Calculated properties

| Crystal | Space group | System | Method | Remark | Ionization potential [eV] |
|---|---|---|---|---|---|
| titanous chloride | C2/c, monoclinic | free-standing 2D crystal, 2 layers | HSE12s | doubtful: this k-mesh is coarse for a metal | 7.57 |